First-principles data

monoclinic strontium triarsenide (SrAs3) [C2/m, #12]
functional: DFT-PBEsol
heat of formation: -0.56 eV per atom